formula	symmetry	theory	result
AgIn5Se8	P-42m, tetragonal	r2SCAN+rVV10	magnetic moment 0.00 μ_B/atom
TaTeSe	R3m, rhombohedral	optB86b-vdW	volume per atom 24.3 Å3/atom
Ca2Rh2Bi	C2/c	r²SCAN	magnetic moment 0.00 μ_B/atom
La3Pd3SbP2	Cmcm, orthorhombic	r²SCAN	mass density 7.49 g cm⁻³; cohesive energy E_c 5.08 eV/atom; density of states at the Fermi level 0.16 per eV per atom
Ca4HgO5	C2	r²SCAN	theoretical E_g 2.29 eV
Mn4Rh	Cmmm, orthorhombic	r²SCAN	volume per atom 14.1 Å3/atom
Na4FeO5	I4, tetragonal	r2SCAN+U	maximum atomic magnetic moment μ_max 2.43 μ_B; magnetic polarization J 0.00 T; energy gain of the FM state over the most stable alternative spin configuration -4 meV per magnetic atom
LuBiO4	I4_1/a, tetragonal	HSE06+D3	volume per atom 12.4 Å3/atom
Be4NpN4	I4/m, tetragonal	r²SCAN	volume per atom 8.4 Å3/atom
BaBi2O4Cl	Cmmm, orthorhombic	r2SCAN+rVV10	ΔE_f -1.67 eV/atom
TiTe	P4/nmm, tetragonal	r²SCAN	mass density 6.20 g cm⁻³; energy relative to competing phases 44 meV atom⁻¹; cohesive energy E_c 4.25 eV/atom; density of states at the Fermi level 0.52 per eV per atom
monoclinic CsLiSO4	-	r2SCAN0	theoretical E_g 8.43 eV